{"compound": "Sc6MoSb2", "space_group": "P-62m", "method": "r2SCAN", "resistivity times mean free path along worst axis [×10⁻¹⁶ Ω m²]": 122}